DFT results

| Compound | Theory | Remark | log10 of the reverse reaction rate per site in s⁻¹ at unit coverages and 300 °C |
|---|---|---|---|
| surface reaction Al(C2H5)2Br_ads → Al(C2H5)Br_ads + C2H5_ads on Al3Ti(110), Al termination | harmonic transition-state theory on optB88-vdW//rev-vdW-DF2 | the same calculation in rev-vdW-DF2 missed its lab check on barriers; no saddle, as the path falls straight to the products; a reactant or product has no intact minimum | 10.6 |
| the reaction HCl* → Cl* + H* on Al-terminated Al3Ta(110) | harmonic transition-state theory on rev-vdW-DF2 | this method missed its lab check on barriers; a lower minimum than the products' lies just after the saddle | 1.6 |